{"formula": "NiS", "sg": "R-3m", "xc": "optB86b-vdW", "average DOS within approximately ±0.2 eV of the Fermi level [states/eV per atom]": 0.739, "average Fermi velocity [10⁵ m/s]": 3.945}
{"formula": "Pd2InAl", "sg": "P4/mmm", "xc": "HISS", "second-order elastic constant C13 [GPa]": 122.7, "second-order elastic constant C33 [GPa]": 193.0, "second-order elastic constant C44 [GPa]": 69.72, "ν (Hill average)": 0.341, "longitudinal sound velocity v_l (polycrystalline) [km/s]": 4.823, "polycrystalline transverse sound velocity [km/s]": 2.371}
{"formula": "BeCdHg₃Te₅", "sg": "P1", "xc": "r2SCAN", "m_h* (harmonic average over directions) [mₑ]": 0.126, "frequency of the highest optical mode at Γ in the computed cell [cm-1]": 404.9, "mixing enthalpy with respect to I4̄ BeCd₄Te₅ and I4̄ BeHg₄Te₅ [meV atom⁻¹]": 1.498}
{"formula": "TiMnRhGe", "sg": "F4̄3m", "case": "-0.8% (001) biaxial strain", "xc": "r2SCAN", "remark": "without LO-TO splitting", "highest-frequency Γ mode without LO–TO splitting [cm-1]": 275}
{"formula": "IrRhSn4", "sg": "P4/mmm", "xc": "r2SCAN", "phonon-limited basal-plane resistivity at 300 K [micro-ohm cm]": 15.45, "ρ_c (phonon-limited, 300 K) [micro-ohm cm]": 18.02, "electron-phonon coupling constant λ": 0.436, "electron mean free path (EMFP) at 300 K [nm]": 9.144}
{"formula": "Mg₃GeSe₄", "sg": "I4̄2m", "xc": "LDA", "direction-averaged optical dielectric constant": 6.236, "directionally averaged long-wavelength refractive index": 2.497, "signed birefringence (n_ε − n_ω)": -0.072}
{"formula": "LuSc₂Co₃C₆", "sg": "C2", "xc": "HSE06", "cell volume per atom [A^3/atom]": 10.6}
{"formula": "YNiGa", "sg": "P63/mmc", "xc": "PBEsol+DMFT", "largest screened d-shell local moment in the paramagnetic phase [Bohr magnetons]": 0.064, "instantaneous d-shell moment (maximum over sites) [Bohr magnetons]": 1.025, "effective mass enhancement": 1.127}
{"formula": "Mg2ScSn", "sg": "P4/mmm", "xc": "WC", "average DOS within approximately ±0.2 eV of the Fermi level [states/eV per atom]": 0.383, "average Fermi velocity [10⁵ m/s]": 6.297}
{"formula": "Mg4HgS5", "sg": "R3m", "xc": "revTPSS", "remark": "doubtful: it includes the strain energy of another functional's geometry", "formation enthalpy [eV per atom]": -1.19}
{"formula": "Zn₆S₃SeTe₂", "sg": "P3m1", "xc": "Stillinger-Weber (force field)", "Hill shear modulus [GPa]": 35.44, "VRH Young's modulus [GPa]": 95.08, "second-order elastic constant C11 [GPa]": 175.9, "second-order elastic constant C12 [GPa]": 89.09, "second-order elastic constant C13 [GPa]": 66.24, "second-order elastic constant C33 [GPa]": 125.4}
{"formula": "Li₂NaInCl₆", "sg": "R3", "xc": "r2SCAN", "cell volume per atom [A^3/atom]": 22.1}